Calculated properties

When HfMo₅ in No. 65 is calculated with PBEsol+DMFT, the largest local d moment surviving at long times in the paramagnet is 0.088 μB, the largest equal-time local magnetic moment of any d shell is 1.772 μB and the mass enhancement m*/m is 1.087.

We ran PBEsol+DMFT on CCr₂N₃Zr₂ in No. 44 and found that its largest local d moment surviving at long times in the paramagnet is 0.630 μB, its largest equal-time local magnetic moment of any d shell is 1.964 μB and its mass enhancement m*/m is 1.648.

When F₃GaV in No. 221 (under biaxial strain of -1% in the (001) plane) is calculated with PBEsol+DMFT, the largest local d moment surviving at long times in the paramagnet is 2.948 μB and the largest equal-time local magnetic moment of any d shell is 2.989 μB.

We ran PBEsol+DMFT on D03 GaMn₃ in No. 225 (at 4 GPa) and found that its largest local d moment surviving at long times in the paramagnet is 2.819 μB and its largest equal-time local magnetic moment of any d shell is 3.180 μB.

We ran PBEsol+DMFT on LuMn2Sn2 in I4/mmm (remark: not the ground state) and found that its largest local d moment surviving at long times in the paramagnet is 3.125 μB and its largest equal-time local magnetic moment of any d shell is 3.366 μB.

When O₄PdTc in No. 14 is calculated with PBEsol+DMFT, the largest local d moment surviving at long times in the paramagnet is 0.580 μB, the largest equal-time local magnetic moment of any d shell is 1.803 μB and the mass enhancement m*/m is 1.531.

When C₃Fe₆N₂ in No. 166 (at 6 GPa) is calculated with PBEsol+DMFT, the largest local d moment surviving at long times in the paramagnet is 0.510 μB, the largest equal-time local magnetic moment of any d shell is 1.910 μB and the mass enhancement m*/m is 1.569.

We ran PBEsol+DMFT on NbMo2CrN4 in P3m1 (P3m1 order with 9% unlike pairs) and found that its largest local d moment surviving at long times in the paramagnet is 1.725 μB and its largest equal-time local magnetic moment of any d shell is 2.403 μB.

When MnPt₇Si₂ in No. 139 (-3% axial strain along [001] at fixed cross-section) is calculated with PBEsol+DMFT, the largest local d moment surviving at long times in the paramagnet is 3.991 μB and the largest equal-time local magnetic moment of any d shell is 4.091 μB.

When LiNiI4 in P2/m is calculated with PBEsol+DMFT, the largest local d moment surviving at long times in the paramagnet is 0.489 μB, the largest equal-time local magnetic moment of any d shell is 1.082 μB and the mass enhancement m*/m is 1.712.

When VMo3S7Se in Cm (on the lattice of TaMo3S7Se) is calculated with PBEsol+DMFT, the largest local d moment surviving at long times in the paramagnet is 0.273 μB, the largest equal-time local magnetic moment of any d shell is 1.797 μB and the mass enhancement m*/m is 1.209.

When Ru5InAl4 in P4/mmm (on the lattice of Fe5InAl4) is calculated with PBEsol+DMFT, the largest local d moment surviving at long times in the paramagnet is 0.143 μB, the largest equal-time local magnetic moment of any d shell is 1.413 μB and the mass enhancement m*/m is 1.192.

When Ru5NiSi6 in C2/m (+2% uniaxial strain along [010]) is calculated with PBEsol+DMFT, the largest local d moment surviving at long times in the paramagnet is 0.126 μB, the largest equal-time local magnetic moment of any d shell is 1.407 μB and the mass enhancement m*/m is 1.145.

We ran PBEsol+DMFT on AsMnNa in No. 129 (remark: not the ground state) and found that its largest local d moment surviving at long times in the paramagnet is 2.741 μB and its largest equal-time local magnetic moment of any d shell is 3.119 μB.

We ran PBEsol+DMFT on Fe₅Ga₄Mn in No. 123 and found that its largest local d moment surviving at long times in the paramagnet is 2.158 μB and its largest equal-time local magnetic moment of any d shell is 2.727 μB.

When BaCoHO₂ in No. 123 is calculated with PBEsol+DMFT, the largest local d moment surviving at long times in the paramagnet is 2.013 μB and the largest equal-time local magnetic moment of any d shell is 2.334 μB.

We ran PBEsol+DMFT on Nb4LiAlC2 in P-6m2 (on the lattice of Nb4ZnAlC2) and found that its largest local d moment surviving at long times in the paramagnet is 0.139 μB, its largest equal-time local magnetic moment of any d shell is 1.710 μB and its mass enhancement m*/m is 1.095.

When cubic Laves phase Cr₂Nb is calculated with PBEsol+DMFT, the largest local d moment surviving at long times in the paramagnet is 0.245 μB, the largest equal-time local magnetic moment of any d shell is 2.000 μB and the mass enhancement m*/m is 1.258.

When MnO₆RuSr₂ in No. 127 is calculated with PBEsol+DMFT, the largest local d moment surviving at long times in the paramagnet is 2.953 μB and the largest equal-time local magnetic moment of any d shell is 3.142 μB.

When MnIrO4 in Pmc21 is calculated with PBEsol+DMFT, the largest local d moment surviving at long times in the paramagnet is 3.060 μB and the largest equal-time local magnetic moment of any d shell is 3.253 μB.

We ran PBEsol+DMFT on Ti2Pt2InSb in I-42d (-1.2% biaxial strain in the (001) plane) and found that its largest local d moment surviving at long times in the paramagnet is 0.061 μB and its largest equal-time local magnetic moment of any d shell is 1.599 μB.

When vanadium monoselenide in No. 194 (+0.8% [1-100] uniaxial strain) is calculated with PBEsol+DMFT (remark: not the ground state), the largest local d moment surviving at long times in the paramagnet is 2.949 μB and the largest equal-time local magnetic moment of any d shell is 3.098 μB.

When BaCl₆Co₂ in No. 162 is calculated with PBEsol+DMFT, the largest local d moment surviving at long times in the paramagnet is 2.877 μB and the largest equal-time local magnetic moment of any d shell is 2.899 μB.

When Au5NiSb in P4/mmm (on the lattice of Au5NiAs) is calculated with PBEsol+DMFT, the largest local d moment surviving at long times in the paramagnet is 0.394 μB, the largest equal-time local magnetic moment of any d shell is 0.993 μB and the mass enhancement m*/m is 1.750.